Calculated properties

When Cu7 Hg3 (space group C2/m) is calculated with r2SCAN meta-GGA, the formation enthalpy is 0.16 eV atom⁻¹.

We ran DFT (PBEsol) on Ir2 Mn1 Mo1 (space group P4/mmm) and found that its formation enthalpy is -0.27 eV atom⁻¹.

We ran AM05 on Cr1 Mo1 Pt2 Ti4 (space group P4/mmm) (remark: doubtful: it includes the strain energy of another functional's geometry) and found that its formation enthalpy is -0.56 eV atom⁻¹.

When Ga1 O1 Sc3 (space group Pm-3m) is calculated with BEEF-vdW (remark: doubtful: it includes the strain energy of another functional's geometry), the formation enthalpy is -1.52 eV atom⁻¹.

We ran DFT (PBEsol) on Al2 Pt1 Rh1 (space group Fm-3m) and found that its formation enthalpy is -0.99 eV atom⁻¹.

When Fe1 N4 Ru1 (space group P2_12_12) is calculated with PET-OMat-S (machine-learned potential), the formation enthalpy is 0.20 eV atom⁻¹.

When Cr1 Cu2 I6 (space group R3) is calculated with r2SCAN+rVV10, the formation enthalpy is -0.58 eV atom⁻¹.

We ran r2SCAN meta-GGA on Ag4 Al1 Sc5 (space group P4/mmm) and found that its formation enthalpy is -0.33 eV atom⁻¹.